Computed values

## breaking of the Ta-O bond in a cluster model of Ta2O5, TaO(OH)2-OTaO(OH)2, on reaction with HF in the aqueous phase, 1 further explicit water, etchant at 1 M, pathway in which the metal is attacked first by the new group
PBE0-D3(BJ)/SMD//B3LYP-D4 results
remark: this method missed its lab check; the metal has fewer neighbors than in many solids, so may react far more easily than its film; the metal may hold too few waters; ωB97M-V's barriers on metals are below measured ones; forms with a further bridge, which can be much lower, were left out
ΔG‡ at 25 °C (maximum rise in G from the reactants or any prior minimum): 52.8 kJ/mol
log₁₀(k_TST/s⁻¹) per bond (25 °C, [etchant] = 1 M): 3.5

## the aqueous cleavage of the Si-N bond of SiF3-N(SiH3)2 (a cluster model of silicon nitride) by water (helped by F⁻), 3 further explicit waters, etchant at 1 mol/L, associative path
PBE0-D3(BJ)/SMD//B3LYP-D4 results
remark: this method missed its lab check; another of the molecules may react from a side branch more easily; ωB97M-V's Si-N barriers are far below those from measured etch rates
ΔG‡ at 25 °C (maximum rise in G from the reactants or any prior minimum): 63.6 kJ/mol

## Si-H bond scission in Si(OH)3-H by OH⁻ with N(CH3)4⁺ in water, 3 extra explicit H2O, [preassociated etchant] = 1 M, associative alternative to the lowest-energy path found
ωB97M-V/SMD//B3LYP-D4 results
remark: this method missed its lab check
ΔG‡ at 25 °C (maximum rise in G from the reactants or any prior minimum): 53.8 kJ/mol

## breaking of the Mo-O bond in a cluster model of MoO3, MoO2(OH)-OMoO2OH, on reaction with H3PO4 in the aqueous phase, 1 M etchant, 4 more waters treated explicitly, bond from the metal to the incoming group forms first
LC-ωPBE-D3(BJ)/SMD//B3LYP-D4 results
remark: this method missed its lab check; the metal has fewer neighbors than in many solids, so may react far more easily than its film; the metal may hold too few waters; ωB97M-V's barriers on metals are below measured ones; forms with a further bridge, which can be much lower, were left out
ΔG‡ at 25 °C (maximum rise in G from the reactants or any prior minimum): 43.2 kJ/mol
log₁₀(k_TST/s⁻¹) per bond (25 °C, [etchant] = 1 M): 5.2

## Si-O bond breaking by H2F3⁻ (aqueous, SiO_xN_y cluster model Si(NH2)3-OSiH3), 3 extra explicit H2O, [etchant] = 1 M, associative pathway
ωB97M-V/C-PCM//B3LYP-D4 results
remark: this method missed its lab check; probably overstates the barrier, as another protonated group would leave first
ΔG‡(25 °C, largest rise from reactants or any earlier minimum, incl. off-path): 77.5 kJ/mol
log₁₀(k_TST/s⁻¹) per bond (25 °C, [etchant] = 1 M): -0.8

## aqueous Si-N bond scission in Si(OH)3-N(SiH3)2 (a cluster representing silicon nitride) by H3PO4 in the presence of H3O⁺, extra explicit H2O: 3, etchant: 1 mol/L, preassociated, mechanism: associative
PBE0-D3(BJ)/SMD//B3LYP-D4 results
remark: this method missed its lab check; ωB97M-V's Si-N barriers are far below those from measured etch rates
ΔG‡ at 25 °C (maximum rise in G from the reactants or any prior minimum): 62.9 kJ/mol
decadic logarithm of the Eyring–Polanyi rate per bond in s⁻¹ at 25 °C with the pre-formed etchant complex at 1 mol dm⁻³: 1.8

## In–O bond-breaking step in the wet etching of In2O3 (modeled by the In(OH)2(H2O)-OIn(OH)2(H2O) cluster) by CH3COOH(aq), 1 M etchant, 3 more waters treated explicitly, bond from the metal to the incoming group forms first
LC-ωPBE-D3(BJ)/SMD//B3LYP-D4 results
remark: this method missed its lab check; the metal has fewer neighbors than in many solids, so may react far more easily than its film; the metal may hold too few waters; ωB97M-V's barriers on metals are below measured ones; forms with a further bridge, which can be much lower, were left out
ΔG‡ at 25 °C (maximum rise in G from the reactants or any prior minimum): 39.5 kJ/mol
log₁₀(k_TST/s⁻¹) per bond (25 °C, [etchant] = 1 M): 5.9

## Cd(OH)(H2O)2-SeH + Br2 reaction in water (Cd–Se bond oxidation, cluster model of CdSe), 3 extra explicit H2O, [etchant] = 1 M, multistep oxidation pathway
r²SCAN-D4/SMD//B3LYP-D4 results
remark: this method missed its lab check; rough, as its top isn't a saddle; the metal has fewer neighbors than in many solids, so may react far more easily than its film; the metal may hold too few waters; ωB97M-V's barriers on metals are below measured ones
ΔG‡ at 25 °C (maximum rise in G from the reactants or any prior minimum): 23.3 kJ/mol
log₁₀(k_TST/s⁻¹) per bond (25 °C, [etchant] = 1 M): 8.7

## Si–O scission (cluster: Si(OSiH3)(CH3)2-OSiH3, model for: low-k OSG, etchant: aq. H2F3⁻), 1 M etchant, 3 more waters treated explicitly, associative channel, distinct from the lowest-lying path found
ωB97M-V/SMD//B3LYP-D4 results
remark: this method missed its lab check
ΔG‡ at 25 °C (maximum rise in G from the reactants or any prior minimum): 75.3 kJ/mol

## aqueous-phase acidic hydrolysis of the silicon–nitrogen bond by H3O⁺ in silicon nitride modeled as the SiF3-N(SiH3)2 cluster, 1 explicit waters beyond the reactants, c(etchant) = 1 mol/L, associative
ωB97M-V/C-PCM//B3LYP-D4 results
remark: this method missed its lab check; with so few waters the barrier may be far off; ωB97M-V's Si-N barriers are far below those from measured etch rates
ΔG‡ at 25 °C (maximum rise in G from the reactants or any prior minimum): 101.6 kJ/mol
log₁₀(k_TST/s⁻¹) per bond (25 °C, [etchant] = 1 M): -5.0

## aqueous reaction of HF with B(OH)2-OSi(OH)3 (a model cluster for borosilicate glass) that breaks the B–O bond, 4 extra explicit H2O, [etchant] = 1 M, associative pathway
ωB97M-V/SMD//B3LYP-D4 results
remark: this method missed its lab check
ΔG‡ at 25 °C (maximum rise in G from the reactants or any prior minimum): 49.6 kJ/mol
log₁₀(k_TST/s⁻¹) per bond (25 °C, [etchant] = 1 M): 4.1
log10 k_Eyring (second order, per bond, k in L mol⁻¹ s⁻¹, dilute limit, 25 °C): 4.1

## the aqueous cleavage of the Si-N bond of Si(OH)3-NH2 (a cluster model of silicon nitride) by HF2⁻, 1 further explicit water, etchant at 1 mol/L, an alternative to the lowest path found, associative path
LC-ωPBE-D3(BJ)/SMD//B3LYP-D4 results
remark: this method missed its lab check; with so few waters the barrier may be far off; ωB97M-V's Si-N barriers are far below those from measured etch rates
ΔG‡ at 25 °C (maximum rise in G from the reactants or any prior minimum): 52.4 kJ/mol

## aqueous cleavage of the Si-O bond of Si(OH)2-O in the ring Si(OH)2O(Si(OH)2O) (a cluster model of strained SiO2) by H3PO4, 3 extra explicit H2O, [etchant] = 1 M, associative pathway
ωB97M-V/C-PCM//B3LYP-D4 results
remark: this method missed its lab check
ΔG‡ at 25 °C (maximum rise in G from the reactants or any prior minimum): 26.2 kJ/mol
log₁₀(k_TST/s⁻¹) per bond (25 °C, [etchant] = 1 M): 8.2

## aqueous cleavage of the Ge-Ge bond of Ge(OH)-Ge at a corner of a ten-atom cage cut from germanium and capped with H, as on a (111) face (a cluster model of germanium) by HF, 3 extra explicit H2O, [etchant] = 1 M, associative pathway
PBE0-D3(BJ)/SMD//B3LYP-D4 results
remark: this method missed its lab check; rough, as its top isn't a saddle; ωB97M-V's barriers for Ge and SiGe are far above those from measured etch rates
ΔG‡ at 25 °C (maximum rise in G from the reactants or any prior minimum): 136.0 kJ/mol
log₁₀(k_TST/s⁻¹) per bond (25 °C, [etchant] = 1 M): -11.0

## Si-N bond-breaking reaction in wet etching of silicon nitride by aqueous F⁻ (cluster model SiF3-NHSiH3), 1 M etchant, 4 more waters treated explicitly, associative channel, distinct from the lowest-lying path found
r²SCAN-D4/SMD//B3LYP-D4 results
remark: this method missed its lab check; ωB97M-V's Si-N barriers are far below those from measured etch rates
ΔG‡ at 25 °C (maximum rise in G from the reactants or any prior minimum): 34.9 kJ/mol

## H2O2 oxidation of the Si-Si bond in SiH3-SiH3, a cluster model of silicon, in water, 4 extra explicit H2O, [etchant] = 1 M, multistep oxidation pathway
ωB97M-V/C-PCM//B3LYP-D4 results
remark: this method missed its lab check
ΔG‡ at 25 °C (maximum rise in G from the reactants or any prior minimum): 133.4 kJ/mol
log₁₀(k_TST/s⁻¹) per bond (25 °C, [etchant] = 1 M): -10.6

## wet-chemical oxidation of the Si-H bond of SiH3-H by H2O2 with added NH3 in aqueous solution, alternative pathway (not the lowest found), one-step oxidation, +3 explicit H2O, 1 M etchant preassociated
PBE0-D3(BJ)/SMD//B3LYP-D4 results
remark: this method missed its lab check
ΔG‡ at 25 °C (maximum rise in G from the reactants or any prior minimum): 101.1 kJ/mol

## splitting of the silicon model compound SiH(SiH3)F-SiH3 at the Si-Si bond by the NH2O⁻ anion in water, 3 extra explicit H2O, [etchant] = 1 M, associative pathway
DLPNO-CCSD(T)/CBS//B3LYP-D4 plus ωB97M-V/SMD solvation results
remark: this method missed its lab check
ΔG‡ at 25 °C (maximum rise in G from the reactants or any prior minimum): 60.6 kJ/mol
log₁₀(k_TST/s⁻¹) per bond (25 °C, [etchant] = 1 M): 2.2

## aqueous oxidation of a corner Si(OH)-Si linkage in an H-terminated 10-atom Si cluster that represents the (111) surface, by H2O2 in the presence of HF, 3 extra waters included explicitly, relative to the preassociated etchant at 1 M, multistep oxidation path
ωB97M-V/SMD//B3LYP-D4 results
remark: this method missed its lab check
ΔG‡ at 25 °C (maximum rise in G from the reactants or any prior minimum): 103.3 kJ/mol
decadic logarithm of the Eyring–Polanyi rate per bond in s⁻¹ at 25 °C with the pre-formed etchant complex at 1 mol dm⁻³: -5.3

## splitting of the silicon model compound Si(OH)3-SiH2SiH3 at the Si-Si bond by the HF2⁻ anion in water, 3 extra explicit H2O, [etchant] = 1 M, associative pathway
LC-ωPBE-D3(BJ)/SMD//B3LYP-D4 results
remark: this method missed its lab check
ΔG‡ at 25 °C (maximum rise in G from the reactants or any prior minimum): 68.8 kJ/mol
log₁₀(k_TST/s⁻¹) per bond (25 °C, [etchant] = 1 M): 0.7

## reaction of the F⁻ anion with HfF3–OHf(OH)3 (model compound for HfO2) that cleaves the Hf–O linkage in water, 3 additional explicit waters, etchant concentration 1 mol L⁻¹, via initial coordination of the entering ligand to the metal, not the lowest route located
PBE0-D3(BJ)/SMD//B3LYP-D4 results
remark: this method missed its lab check; the metal has fewer neighbors than in many solids, so may react far more easily than its film; the metal may hold too few waters; ωB97M-V's barriers on metals are below measured ones; forms with a further bridge, which can be much lower, were left out
ΔG‡ at 25 °C (maximum rise in G from the reactants or any prior minimum): 65.8 kJ/mol

## Si-H bond of Si(OSiH3)(SiH3)2-H, a model cluster for native silicon oxide, oxidized by aqueous H2SO5, microsolvated by 3 additional waters, 1 M etchant with its components preassociated, oxidation in a single step
r²SCAN-D4/SMD//B3LYP-D4 results
remark: this method missed its lab check; another saddle is lower in this method
ΔG‡ at 25 °C (maximum rise in G from the reactants or any prior minimum): 100.6 kJ/mol
decadic logarithm of the Eyring–Polanyi rate per bond in s⁻¹ at 25 °C with the pre-formed etchant complex at 1 mol dm⁻³: -4.8

## aqueous cleavage of the Ge-Ge bond of GeH2-Ge on an edge of a ten-atom cage cut from germanium and capped with H, as on a (100) face (a cluster model of germanium) by OH⁻, microsolvated by 3 additional H2O, c(etchant) = 1 mol/L, direct path without an adduct
r²SCAN-D4/SMD//B3LYP-D4 results
remark: this method missed its lab check; ωB97M-V's barriers for Ge and SiGe are far above those from measured etch rates
ΔG‡ at 25 °C (maximum rise in G from the reactants or any prior minimum): 96.5 kJ/mol
log₁₀(k_TST/s⁻¹) per bond (25 °C, [etchant] = 1 M): -4.1

## reaction of the H2PO4⁻ anion with Si(CH3)2(NH2)–NHSiH3 (model compound for SiCN) that cleaves the Si–N linkage in water, 3 extra explicit H2O, [etchant] = 1 M, associative pathway
LC-ωPBE-D3(BJ)/SMD//B3LYP-D4 results
remark: this method missed its lab check; ωB97M-V's Si-N barriers are far below those from measured etch rates
ΔG‡ at 25 °C (maximum rise in G from the reactants or any prior minimum): 38.9 kJ/mol
log₁₀(k_TST/s⁻¹) per bond (25 °C, [etchant] = 1 M): 6.0

## aqueous cleavage of the Si-O bond of Si(CH3)(OH)2-OH (a cluster model of a low-k organosilicate) by OH⁻, 3 extra explicit H2O, [etchant] = 1 M, associative pathway
ωB97M-V/C-PCM//B3LYP-D4 results
remark: this method missed its lab check
ΔG‡ at 25 °C (maximum rise in G from the reactants or any prior minimum): 50.2 kJ/mol
log₁₀(k_TST/s⁻¹) per bond (25 °C, [etchant] = 1 M): 4.0

## aqueous oxidation of the Si-Sb bond of SiH2(OH)-SbH2 (a cluster model of antimony-doped silicon) by ClO⁻, 3 additional explicit water molecules, 1 M etchant, stepwise oxidation, alternative to the lowest pathway found
ωB97M-V/C-PCM//B3LYP-D4 results
remark: this method missed its lab check; only the oxidant's O transfer was searched, and its Cl transfer may be much faster
ΔG‡ at 25 °C (maximum rise in G from the reactants or any prior minimum): 33.0 kJ/mol

## hydrolysis of Si(OH)3-OSi(CH3)3 at the Si-O bond by H2O in water (cluster model of a silylated oxide or low-k film), +3 explicit H2O, pure H2O, associative, not the lowest path found
ωB97M-V/SMD//B3LYP-D4 results
remark: this method missed its lab check
ΔG‡ at 25 °C (maximum rise in G from the reactants or any prior minimum): 104.9 kJ/mol